Simulation summary

* Al(NH3)2I3 in C2/m: HSE06+D3 E_f -0.62 eV/atom
* LuGa₂ in Imma: r²SCAN E_f -0.63 eV/atom
* LaTeCl in Pnma: r2SCAN+rVV10 E_f -2.37 eV/atom
* SrCu₂O₂ in I4₁/amd: r²SCAN E_f -1.52 eV/atom
* MoO₃-II: r2SCAN+rVV10 E_f -2.07 eV/atom; vs experiment: MoO3 (Pnma): formation enthalpy = -755.3 kJ/mol, or -1.957 eV/atom (298 K)
* Ca₃PdO₄ in C2/m: r2SCAN+rVV10 E_f -2.56 eV/atom
* YTc₃B₂ in P6/mmm: r²SCAN E_f -0.31 eV/atom
* Er₂Pd₆B in Fm-3m: r²SCAN E_f -0.89 eV/atom
* XeCl₂ in Ibam: r²SCAN E_f -0.08 eV/atom
* BiGaO3 in Cmc21, no spin: HSE E_f -1.43 eV/atom
* KLiNb2O6 in R3: r2SCAN+rVV10 E_f -2.77 eV/atom
* In₂Sn₂Te₅ in P-3m1: r²SCAN E_f -0.32 eV/atom
* PdPS in P2/c: r2SCAN+rVV10 E_f -0.49 eV/atom
* YCuTe2 in P3m1: HSE E_f -1.12 eV/atom
* AcPaC₂ in R-3m: r²SCAN E_f -0.21 eV/atom
* BiMg₂VO₆ in Cmcm: r²SCAN E_f -2.48 eV/atom
* NbCu₂Ga₅ in I4/mmm: r²SCAN E_f -0.11 eV/atom
* LaCoGe₂ in Cmcm: r²SCAN E_f -0.66 eV/atom
* Cs₂CuPdI₅ in Pmm2: r2SCAN+rVV10 E_f -0.91 eV/atom
* MoN2 in P63/mmc: r²SCAN E_f -0.39 eV/atom
* CsZnH₃ in Immm: r2SCAN+rVV10 E_f -0.23 eV/atom
* PbTaS₂ in P6₃/mmc: vdW-DF-cx E_f -0.94 eV/atom
* NbRu₃H in Pm-3m: r²SCAN E_f -0.17 eV/atom
* ScTeBr in P21/m: r2SCAN+D4 E_f -1.64 eV/atom